DFT results

Within r2SCAN+DMFT at 600 K with a fixed double counting, NiMo3Te4 in P-1 (double counting: fixed, bands: r2scan, kelvin: 600) is found to have a minimum of the magnetic-ion character at the VBM and at the CBM (DMFT, 0 if gapless or if the gap is set by a wide band) of 0.00 %.